Computed values

Within r²SCAN, K₂Ba₂Fe₃Ru₅As₄P₄ (Cmm2) (non-spin-polarized) is found to have a mass per unit volume of 5.98 g/cm³, a crystal binding energy relative to isolated atoms of 4.45 eV/atom and a density of states at the Fermi level of 0.464 per eV per atom.